Calculated properties

a mean-field microkinetic model on RPBE//rev-vdW-DF2 (worse than guessing on published processes) predicts that thermal ALD of Ti₅Si₃ on Si/Ti-terminated Ti₅Si₃(0001) using TiCl₄ and then Si₂H₆ (doses: 10 Pa for 2 s then 100 Pa for 10 s, with 5 s purges) (remark: this model missed its lab check; some by-products' volatility is assumed; etching; that may be false, as this functional puts deposition too far uphill; the amount may depend on the film's assumed reach; etching may be this functional's error) has a net Si growth per cycle (400 °C) of -5.6 atoms/nm² and a net Ti growth per cycle (400 °C) of -9.4 atoms/nm².
a mean-field microkinetic model on rev-vdW-DF2 (worse than guessing on published processes) gives thermal ALD of TiSi2 on Si/Ti-terminated C54-TiSi2(131) (axes a < b < c) from Ti(N(CH3)2)2Cl2, then SiCl4, then H2 (doses: 10 Pa for 2 s then 100 Pa for 10 s then 100 Pa for 10 s, with 5 s purges) (remark: this model missed its lab check; growth from the precursor alone may be false; the model has no sink for the precursor's carbon, so any that stays limits growth; saturation is unsure, as dense layers rebuild the surface; no growth of TiSi2, with solid TiN favoured; that may be false, as this functional puts deposition too far uphill) a net Si growth per cycle (200 °C) of 0.00 atoms/nm², a net Ti growth per cycle (200 °C) of 0.00 atoms/nm², a net Si growth per cycle (300 °C) of 0.025 atoms/nm² and a net Ti growth per cycle (300 °C) of 0.012 atoms/nm².